Simulation summary

We ran PBEsol on r2SCAN+rVV10 geometries on the 8-formula-unit CaTiO3 perovskite supercell with 1 Sn substituted for Ti (stress-free, space group P1, pseudocubic axes a ≤ b ≤ c) (remark: this method missed its lab check) and found that its high-frequency dielectric constant along a is 5.88, its electronic dielectric constant ε_∞ along b is 5.89 and its clamped-ion dielectric constant in the c direction is 5.85.
We ran PBEsol on r2SCAN+rVV10 geometries on TiO2 (anatase, 8 f.u. cell, 1 Zr in place of Ti) ((001) film at -2% biaxial strain, space group P1, the ideal anatase cell's axes a ≤ b) (remark: this method missed its lab check) and found that its high-frequency dielectric constant along a is 6.51, its electronic dielectric constant ε_∞ along b is 6.51 and its clamped-ion dielectric constant in the c direction is 5.82.
When anatase-type TiO2 with O-site co-doping by 1 N and 1 F per 8 formula units (lowest arrangement found, stress-free, space group Cmm2, the ideal anatase cell's axes a ≤ b) is calculated with PBEsol on r2SCAN+rVV10 geometries (remark: this method missed its lab check), the high-frequency dielectric constant along a is 6.78, the electronic dielectric constant ε_∞ along b is 6.86 and the clamped-ion dielectric constant in the c direction is 6.31.
When Ruddlesden-Popper Ca3Ti2O7 ((001) film at 0% biaxial strain, space group Cmc21, the ideal Ruddlesden-Popper cell's axes a ≤ b) is calculated with DFT (PBEsol) (remark: the same calculation in PBEsol on the r2SCAN+rVV10 structure missed its lab check), the high-frequency dielectric constant along a is 5.48, the electronic dielectric constant ε_∞ along b is 5.48 and the clamped-ion dielectric constant in the c direction is 5.23.
We ran PBEsol on r2SCAN+rVV10 geometries on rutile TiO2 ((001) film at -2% biaxial strain, space group P42/mnm, the ideal rutile cell's axes a ≤ b) (remark: this method missed its lab check) and found that its high-frequency dielectric constant along a is 7.61, its electronic dielectric constant ε_∞ along b is 7.61 and its clamped-ion dielectric constant in the c direction is 8.71.
When the perovskite compound SrZrO3 (biaxially strained (001) film, ε = +1%, Pnma structure, pseudocubic axes a_pc ≤ b_pc) is calculated with PBEsol on r2SCAN+rVV10 geometries (remark: this method missed its lab check), the high-frequency dielectric constant along a is 4.68, the electronic dielectric constant ε_∞ along b is 4.68 and the clamped-ion dielectric constant in the c direction is 4.64.
When TiO2 (anatase, 16 f.u. cell, 1 Te in place of Ti) (fully relaxed, P-4m2, axes of the ideal anatase cell, a ≤ b) is calculated with DFT (PBEsol) (remark: the same calculation in PBEsol on the r2SCAN+rVV10 structure missed its lab check; functionals give different space groups; the gap is narrow, which makes responses unsure), the high-frequency dielectric constant along a is 7.44, the electronic dielectric constant ε_∞ along b is 7.44 and the clamped-ion dielectric constant in the c direction is 6.66.
We ran DFT-LDA on the 8-formula-unit SrTiO3 perovskite supercell with 4 Ba substituted for Sr (one quasi-random cell, (110) film at +2% biaxial strain, space group Cc, pseudocubic axes a ≤ b) (remark: the same calculation in PBEsol on the r2SCAN+rVV10 structure missed its lab check; for one orientation of the dopants) and found that its high-frequency dielectric constant along a is 6.19, its electronic dielectric constant ε_∞ along b is 6.19 and its clamped-ion dielectric constant in the c direction is 5.81.
When rutile TiO2 ((110) film strained 25% of the way to the lattice of SnO2, space group Ima2, the ideal rutile cell's axes a ≤ b) is calculated with DFT (PBEsol) (remark: the same calculation in PBEsol on the r2SCAN+rVV10 structure missed its lab check), the high-frequency dielectric constant along a is 7.18, the electronic dielectric constant ε_∞ along b is 7.18 and the clamped-ion dielectric constant in the c direction is 8.27.
When perovskite SrTiO3 with 1 La for Sr and 1 Al for Ti in 4 formula units (lowest arrangement found, (001) film clamped to the lattice of SrRuO3, space group P1, pseudocubic axes a ≤ b) is calculated with PBEsol on r2SCAN+rVV10 geometries (remark: this method missed its lab check; for one orientation of the dopants), the high-frequency dielectric constant along a is 5.74, the electronic dielectric constant ε_∞ along b is 5.65 and the clamped-ion dielectric constant in the c direction is 5.74.
We ran PBEsol on r2SCAN+rVV10 geometries on a (110)-oriented TiO2/SnO2 superlattice in the rutile structure (space group Pm, stress-free 1/3 cation-layer sequence, a ≤ b along the ideal rutile cell axes) (remark: this method missed its lab check) and found that its high-frequency dielectric constant along a is 4.77, its electronic dielectric constant ε_∞ along b is 4.77 and its clamped-ion dielectric constant in the c direction is 5.44.
We ran PBEsol on r2SCAN+rVV10 geometries on rutile-structured TiO2 ((101) epilayer on RuO2 with no strain relaxation, P21/c structure, axes of the rutile prototype) (remark: this method missed its lab check) and found that its high-frequency dielectric constant along a is 7.61, its electronic dielectric constant ε_∞ along b is 7.37 and its clamped-ion dielectric constant in the c direction is 8.78.
We ran DFT (PBEsol) on a rutile (TiO2)_16 cell with Mg occupying 1 of the Ti sites and 1 of the interstitial sites (most stable of the configurations tested, unstressed, monoclinic Cm, axes as in ideal rutile with a ≤ b) (remark: the same calculation in PBEsol on the r2SCAN+rVV10 structure missed its lab check; the rutile cell can't hold a distortion that may lower it) and found that its high-frequency dielectric constant along a is 6.09, its electronic dielectric constant ε_∞ along b is 6.06 and its clamped-ion dielectric constant in the c direction is 7.46.
When Be-substituted rocksalt MgO (2 Be_Mg per 16-f.u. cell) (one special quasirandom structure, (111) film biaxially strained by -2%, space group P1, pseudocubic a ≤ b ≤ c) is calculated with DFT-LDA (remark: the same calculation in PBEsol on the r2SCAN+rVV10 structure missed its lab check), the high-frequency dielectric constant along a is 3.14, the electronic dielectric constant ε_∞ along b is 3.12 and the clamped-ion dielectric constant in the c direction is 3.13.
When the 8-formula-unit perovskite CaTiO3 cell containing 1 Sc and 1 Ta in place of Ti atoms (lowest-energy config. found, stress = 0, SG P1, pseudocubic a ≤ b ≤ c) is calculated with PBEsol on r2SCAN+rVV10 geometries (remark: this method missed its lab check), the high-frequency dielectric constant along a is 5.74, the electronic dielectric constant ε_∞ along b is 5.75 and the clamped-ion dielectric constant in the c direction is 5.71.
We ran DFT-LDA on a (001) superlattice of anatase TiO2 and SnO2 (3 and 1 cation planes in turn, stress-free, space group P-4m2, the ideal anatase cell's axes a ≤ b) (remark: the same calculation in PBEsol on the r2SCAN+rVV10 structure missed its lab check) and found that its high-frequency dielectric constant along a is 6.11, its electronic dielectric constant ε_∞ along b is 6.11 and its clamped-ion dielectric constant in the c direction is 5.59.
We ran DFT (PBEsol) on an anatase cell of 8 TiO2 units in which zinc replaces 1 of the titanium atoms and fluorine replaces 2 of the oxygen atoms (lowest-energy config. found, stress = 0, SG P-42m, ideal anatase axes, a ≤ b) (remark: the same calculation in PBEsol on the r2SCAN+rVV10 structure missed its lab check) and found that its high-frequency dielectric constant along a is 5.88, its electronic dielectric constant ε_∞ along b is 5.88 and its clamped-ion dielectric constant in the c direction is 5.83.
When perovskite BaTiO3 ((001) film at +1% biaxial strain, space group Amm2, pseudocubic axes a ≤ b) is calculated with DFT-LDA (remark: the same calculation in PBEsol on the r2SCAN+rVV10 structure missed its lab check), the high-frequency dielectric constant along a is 5.98, the electronic dielectric constant ε_∞ along b is 5.98 and the clamped-ion dielectric constant in the c direction is 6.45.
When a rutile TiO2 supercell (8 formula units) containing 2 interstitial Li plus 2 La substituting for Ti (lowest arrangement found, stress-free, space group Ima2, the ideal rutile cell's axes a ≤ b) is calculated with DFT (PBEsol) (remark: the same calculation in PBEsol on the r2SCAN+rVV10 structure missed its lab check), the high-frequency dielectric constant along a is 5.15, the electronic dielectric constant ε_∞ along b is 5.15 and the clamped-ion dielectric constant in the c direction is 5.31.
We ran PBEsol on r2SCAN+rVV10 geometries on TiO2:Ba,Ta (rutile, 1 Ba_Ti + 2 Ta_Ti in 8 f.u.) (most stable of the configurations tested, unstressed, monoclinic Cm, axes as in ideal rutile with a ≤ b) (remark: this method missed its lab check; the rutile cell is probably only metastable; the rutile cell is partly reconstructed) and found that its high-frequency dielectric constant along a is 4.79, its electronic dielectric constant ε_∞ along b is 4.79 and its clamped-ion dielectric constant in the c direction is 5.56.
When the perovskite compound CaHfO3 (biaxially strained (110) film, ε = +2%, Pnma structure, pseudocubic axes a_pc ≤ b_pc) is calculated with DFT-LDA (remark: the same calculation in PBEsol on the r2SCAN+rVV10 structure missed its lab check), the high-frequency dielectric constant along a is 4.48, the electronic dielectric constant ε_∞ along b is 4.48 and the clamped-ion dielectric constant in the c direction is 4.44.
We ran DFT-LDA on perovskite KNbO3 ((001) film at -3% biaxial strain, space group P4mm, pseudocubic axes a ≤ b) (remark: the same calculation in PBEsol on the r2SCAN+rVV10 structure missed its lab check) and found that its high-frequency dielectric constant along a is 5.81, its electronic dielectric constant ε_∞ along b is 5.81 and its clamped-ion dielectric constant in the c direction is 4.71.
We ran DFT (PBEsol) on rutile TiO2 with 2 Er_Ti and 1 V_O per 16-f.u. cell (lowest in energy of the arrangements tried, relaxed to σ_ij = 0, P1 space group, indexed on the ideal rutile cell with a ≤ b) (remark: the same calculation in PBEsol on the r2SCAN+rVV10 structure missed its lab check; the rutile cell can't hold a distortion that may lower it) and found that its high-frequency dielectric constant along a is 6.21, its electronic dielectric constant ε_∞ along b is 6.14 and its clamped-ion dielectric constant in the c direction is 7.10.
We ran DFT-LDA on anatase TiO2 with 1 Ca for Ti and 2 Ta for Ti in 8 formula units (lowest arrangement found, stress-free, space group P1, the ideal anatase cell's axes a ≤ b) (remark: the same calculation in PBEsol on the r2SCAN+rVV10 structure missed its lab check) and found that its high-frequency dielectric constant along a is 5.93, its electronic dielectric constant ε_∞ along b is 5.77 and its clamped-ion dielectric constant in the c direction is 5.29.